Computed values

| Formula | Space group | System | Theory | Remark | Result |
|---|---|---|---|---|---|
| β-Si3N4 | P63/m | Ti on Si's site, charge -2, spin 1, about Cs symmetry, nucleus: Si with 4 N at 1.67 to 1.76 Å, 3.32 Å from the atom with the most spin, mean of 2 alike | DD-PBE0 on HSE06 geometries | the isotropic part lacks core polarization | ²⁹Si isotropic hyperfine coupling constant -14.6 MHz; ²⁹Si dipolar hyperfine coupling T (A∥ = a_iso + 2T) -0.56 MHz |
| reaction N2* → 2 N* on Si-terminated C49-TiSi2(021) (axes a < c < b) | - | - | harmonic transition-state theory on rev-vdW-DF2 | this method missed its lab check on barriers | log10 of the forward rate constant in s⁻¹ at 200 °C 12.1; log10 of the forward rate constant in s⁻¹ at 300 °C 12.3; log10 of the forward rate constant in s⁻¹ at 400 °C 12.4; log10(k_rev/s⁻¹) at 300 °C, per site at unit coverages -8.6; log10 of the probability of reaction per surface impingement from the gas at 300 °C -1.4 |
| silicon | - | N_{i}, neutral, 1 unpaired electron, 1e20 defects/cm³ | r2SCAN + T-matrix and Boltzmann transport | this method missed its lab check; leaves out scattering by the defect's spin or reorientation | average inverse relaxation time for phonon-defect scattering at 1 THz (force-constant change ΔK only) 0.045 ns⁻¹; average inverse relaxation time for phonon-defect scattering at 1.5 THz (force-constant change ΔK only) 0.26 ns⁻¹; average inverse relaxation time for phonon-defect scattering at 2 THz (force-constant change ΔK only) 1.0 ns⁻¹; average inverse relaxation time for phonon-defect scattering at 3 THz (force-constant change ΔK only) 24 ns⁻¹; average inverse relaxation time for phonon-defect scattering at 4 THz (force-constant change ΔK only) 98 ns⁻¹; average inverse relaxation time for phonon-defect scattering at 6 THz (force-constant change ΔK only) 92 ns⁻¹ |
| α-cristobalite SiO2(101) slab with single (Q3) silanols at a coverage of 4.9 nm⁻² | - | O atom (in Cl3H3HfO4Ta; bonded to H and Ta) of the adsorbed product of the step Ta-O-H* + HfCl4 → Ta-O-HfCl3* + HCl (earlier: TaCl5 binds at O-H and loses Cl as HCl, then H2O replaces the grafted group's Cl with OH, releasing HCl (four times)), coverage 0.61 per nm² | HSE06 ΔSCF on r2SCAN+rVV10 geometries | its lab check passed, but had no case like this; the product may have lower forms | binding energy Eb of the oxygen 1s level with respect to the vacuum level of the surface without adsorbates (calibrated to one measured line) 538.55 eV; XPS chemical shift of O 1s from the substrate component 0.60 eV |
| rhombohedral indium gallium zinc oxide | R3m | Zr_{Zn} | HSE06 | - | nearest-neighbour distance dNN of Zr (neighbour: O), charge +2 1.98 Å; off-centre displacement of the Zr atom at charge +2 0.05 Å |
| amorphous WO3 with 4.1 OH per nm² (a model of tungsten's native oxide) | - | bis(ethylcyclopentadienyl)ruthenium adsorbed on a full inhibitor layer of acetic acid (bound by AcOH + OH* → C2H3O2* + H2O; 3.4 per nm²), less one molecule per cell,, 1.46 nm² cell, gas at 10 Pa | transition-state theory on rev-vdW-DF2//r2SCAN+rVV10 | not checked against measurements; its electronic state is in doubt; one patch of a glass that a learned potential made; with estimated vibrations | lg θeq for molecular adsorption at 250 °C, with no reactions considered -6.7 |
| isolated Zn atom on substrate-free 1H-MoS2 single layer with a through-thickness S divacancy, one S atom missing from each face at the same lateral site | - | where it lands | r2SCAN+rVV10 | - | net atomic charge of Zn from Bader analysis 0.36 e; site-projected moment of Zn (Hirshfeld scheme) 0.16 μ_B; total spin magnetic moment 2 μ_B; minimum Zn–Mo distance 2.60 Å |
| bare rutile SnO2(110) | - | surface Sn atom (bonded to 5 O, and to Cl of the adsorbate; 1.5 Å below the adsorbate-free surface's top heavy atom; one of 2 alike) beside the adsorbed product of the step HfCl4 → HfCl3* + Cl*, coverage 0.78 per nm² | r2SCAN+rVV10 | the product may have lower forms | shortest Sn–O bond 2.03 Å; d_max(Sn–O) 2.12 Å; bond length between surface Sn and adsorbate Cl 2.56 Å |